Computed values

PBEsol ΔSCF on r²SCAN+rVV10 geometries gives a surface Si atom (bonded to Cl and 2 Si, and to O of the adsorbate; 1.9 Å below the adsorbate-free surface's top heavy atom) beside reacted SO2 (inserted into a surface Si-Si bond) on Si(100)-(2×1), with one Cl on each dimer atom (coverage 0.85 per nm²) (remark: its lab check passed, but had no case like this; other products may be lower) a core-level Si 2p3/2 binding energy (from the vacuum level of the adsorbate-free surface, calibrated to one measured line) of 106.48 eV and a core-level Si 2p3/2 binding-energy shift (relative to the substrate's own line) of 1.47 eV.

HSE06 ΔSCF on r²SCAN+rVV10 geometries gives an N atom (bonded to 3 H, and to Si of the surface; donating an H bond to N) of intact adsorbed NH3 on a-Si3N4 surface at coverages of 4.3 nm⁻² for NH2 and 4.3 nm⁻² for NH (0.86 nm⁻² coverage) (remark: its lab check passed, but had no case like this; one small patch, and a learned potential made the glass; the surface is metastable, as it has a lower form) a core-level N 1s binding energy (from the vacuum level of the adsorbate-free surface, calibrated to one measured line) of 404.67 eV and a core-level N 1s binding-energy shift (relative to the substrate's own line) of 3.59 eV.

r2SCAN gives a Ga atom (bonded to 4 O; 3.60 Å from the defect) at an O vacancy holding one H (charge -1; as H on metal; the missing O was bonded to 2 In and 2 Ga; nearest metals Ga at 1.8 Å, Ga at 2.3 Å, In at 2.5 Å, Zn at 3.4 Å and In at 3.5 Å) in amorphous InGaZnO4 (cooled at 270 K/ps) (remark: such values missed their lab check; a learned potential made the glass; the structure isn't a minimum in HSE06; it may ionize in a larger cell; metals trap two of the electrons, and in HSE06 such forms are almost never as stable as charge +1; includes a lasting rearrangement of the glass) a quadrupole coupling C_Q of ⁷¹Ga of 12.8 MHz and a field-gradient asymmetry η of 0.70.

r²SCAN+rVV10//rev-vdW-DF2 gives anti-CdI2-type Ti2O (space group P-3m1, trigonal) (remark: not checked against measurements) a harmonic free energy of formation at 200 °C (from solid Ti and O2 gas at 1 bar) of -1.865 eV/atom, a harmonic free energy of formation at 300 °C (from solid Ti and O2 gas at 1 bar) of -1.829 eV/atom and a harmonic free energy of formation at 400 °C (from solid Ti and O2 gas at 1 bar) of -1.794 eV/atom.

B2GP-PLYP-D3(BJ)//ωB97X-D3(BJ) predicts that electron-impact cracking of NH2Br gas to NH2⁺ + Br + 2e⁻ (remark: not checked against measurements) has a thermochemical threshold energy at 0 K of 13.11 eV.

rev-vdW-DF2//r²SCAN+rVV10 predicts that the removal of one surface atom as Co(g) on initially bare CoSi2(111), ending in a Si-Co-Si trilayer, after adsorbing 8.2 H per nm² (simulation cell with a 1.10 nm² cross-section parallel to the surface) (remark: not checked against measurements; an upper bound) has a removal energy (at the easiest site found, with any ligands taken from the surface) of 7.15 eV.

rev-vdW-DF2 predicts that solid Ca(tmeda)(C2H12B2N)2 (C2H12B2N has SMILES [BH3-][N+]([BH3-])(C)C) (P21/c molecular crystal with 4 formula units in the primitive unit cell) has a mean Ca-N bond length of 2.581 Å, a mean Ca-B bond length of 2.768 Å, a shortest intermolecular H-H contact of 2.14 Å, a shortest intermolecular C-B contact of 3.44 Å and a shortest intermolecular C-H contact of 2.76 Å.

r2SCAN predicts that SrTiO3 (space group Pm-3m) (cubic perovskite structure, in tension along [111], other stresses relaxed) (remark: in r2SCAN the structure is unstable, or nearly so, even before it's strained; run without spin, though a magnetic state lies lower at the highest stress) has a strain energy (at 1% tensile strain) of 1.1 meV/atom, a strain energy (at 2.5% tensile strain) of 6.8 meV/atom, a strain energy (at 5% tensile strain) of 26.2 meV/atom, a strain energy (at 7.5% tensile strain) of 56.9 meV/atom, a strain energy (at 10% tensile strain) of 97.8 meV/atom and a strain energy (at 12.5% tensile strain) of 147.6 meV/atom.

transition-state theory on rev-vdW-DF2//r²SCAN+rVV10 gives the reaction O-H* + HfCp2Cl2 → O-Hf(C5H5)2Cl* + HCl (HfCp2Cl2 = dichlorobis(cyclopentadienyl)hafnium) at a full inhibitor layer of acetic acid (bound by AcOH + OH* → C2H3O2* + H2O; 3.4 per nm²), less one molecule per cell, on a-SiO2 with a surface OH coverage of 4.1 per nm² (1.45 nm² supercell, gas pressure 10 Pa) (remark: not checked against measurements; an unconfirmed saddle; one patch of a glass that a learned potential made; the separated products may be too high; the slab has a lower form; with estimated vibrations) a log10 of the net rate per site in s⁻¹, ignoring competing reactions (150 °C) of -3.9, a log10 of the net rate per site in s⁻¹, ignoring competing reactions (250 °C) of -3.6 and a log10 of the net rate per site in s⁻¹, ignoring competing reactions (350 °C) of -3.4.

PBE0-D3(BJ)//ωB97X-D3(BJ) gives H atom loss from gaseous CHBr to form CBr (remark: not checked against measurements; a ground state's spin is unsure) a bond dissociation energy at 0 K of 3.29 eV.

harmonic transition-state theory on rev-vdW-DF2 predicts that the reaction CH3OH* → CH3O* + H* on Rh(111) precovered with 3.0 CH2CHCH2 per nm² (1.01 nm² cell) (remark: this method missed its lab check on clean surfaces' barriers; any barrier to entering the layer is left out) has a log10 of the reaction probability per collision from the gas (300 °C, if the layer doesn't block it) of -3.7.

r²SCAN molecular dynamics predicts that one impact of a neutral 14.3 eV Xe atom on pristine platinum (111) surface (projectile launched 45° from the normal, aimed to miss one top-layer platinum atom by 1.71 Å and another by 0.47 Å, 0 K substrate, depths taken from the highest host atom, negative above it) (remark: one trajectory, not a mean) has a depth of the projectile (at 1.3 fs) of -4.37 Å, a depth of the projectile (at 16.5 fs) of -3.87 Å, a depth of the projectile (at 30.6 fs) of -3.41 Å, a depth of the projectile (at 44.8 fs) of -2.95 Å, a depth of the projectile (at 59 fs) of -2.49 Å and a depth of the projectile (at 73.7 fs) of -2.06 Å.